diamond cubic Si (space group Fd-3m), interstitial H next to interstitial O, charge +1, Cs symmetry, local vibrational mode: the 3rd highest of 4, shared by the defect's O and H; PBEsol at r²SCAN's lattice; harmonic frequency calculated in the 64-atom host supercell with one k-point: 974 cm^-1
β-Si3N4(0001) with 6.0 OH and 6.0 NH per nm², band of the bend of OH bonded to Si (mixed with the bend of NH bonded to two Si; motion of the slab's own bonds; 9 modes per cell), 1.5 nm² cell; rev-vdW-DF2 (remark: such values missed their lab check in r2SCAN+rVV10); intensity-weighted mean harmonic frequency: 992 cm^-1
amorphous SiO$_{2}$ surface model (OH coverage = 4.1 nm⁻²), band of the rock of CH2 bonded to C and N (mixed with the rock of CH3 bonded to C; 2 modes per cell) at the reacting site after the step O-H* + O-Hf(NEtMe)3* → (O)2Hf(NEtMe)2* + HNEtMe (earlier: Hf(NEtMe)4 binds at O-H and loses NEtMe as HNEtMe), 1.5 nm² surface cell; PBEsol (remark: such values missed their lab check in r2SCAN+rVV10; one small patch, and a learned potential made the glass; the product may have lower forms); intensity-weighted mean harmonic frequency: 765 cm^-1
4H-SiC (space group P63mc), vacancy of Si next to interstitial H, 4H polytype, charge -2, C1 but nearly Cs symmetry, local vibrational mode: the 3rd highest of 3, a bend or wag of H across its bond to C; PBEsol at r²SCAN's lattice (remark: may lie within the host's longitudinal optical band); ω$_{harm}$: 960 cm^-1
monoclinic HfO$_{2}$, Y$_\text{Hf}$-C$_\text{O}$ pair, charge +3, at a 3-fold site of O, C1 symmetry, local vibrational mode: the 2nd highest of 2; HSE06 at r²SCAN's lattice (remark: its lab check passed, but had no case like this); ω$_{harm}$: 1350 cm^-1
NH$_{2}$/H-terminated GaN(10-10) (one NH$_{2}$ on each surface Ga, one H on each surface N), band of the antisymmetric Ga-N stretch of NH bonded to three Ga (mixed with the skeletal bend at NH bonded to three Ga; skeletal bend at Ga bonded to four N; 11 modes per cell), 1.0 nm² surface cell; r²SCAN+rVV10 (remark: less sure, as it couples to atoms that were held); intensity-weighted mean harmonic frequency: 589 cm^-1; harmonic freq. (deuterated, H → D): 555 cm^-1
hydroxyl-covered (0001) face of alpha-Al$_{2}$O$_{3}$ with 15.3 bridged OH groups/nm², band of the O-H stretch of weakly hydrogen-bonded OH bonded to two Al (2 modes per cell) at the reacting site after the step O-H* + SiMe3(NMe2) → O-SiMe3* + HNMe2, 1.4 nm² surface cell; rev-vdW-DF2 (remark: such values missed their lab check in r2SCAN+rVV10; the product may have lower forms); intensity-weighted mean harmonic frequency: 3727 cm^-1